Calculated properties

compound, space group, theory, bulk modulus [GPa]
SnTiF6, P1, DFT-r2SCAN, 13
In2NiSr6, P-62m, DFT-r2SCAN, 23
CaSn2O6H6, R-3, DFT-r2SCAN, 17
Mo3V2O14, P2/c, r2SCAN+U, 63
AlNbB4, P6/mmm, DFT-PBEsol, 232
Cu2GeTe2S, Imm2, DFT-r2SCAN, 61
Sc2Ca3Si3O12 garnet, -, DFT-r2SCAN, 144
Fe4Co3Ni, Im-3m, DFT-r2SCAN, 197
Fe2Pr2O3Te2, I4/mmm, DFT-r2SCAN, 82
Pt3B2S6, P6/m, DFT-r2SCAN, 25
ordered BeTe0.25Se0.75, P-43m, DFT-r2SCAN, 73
ZrHf2B4N, R-3m, DFT-r2SCAN, 256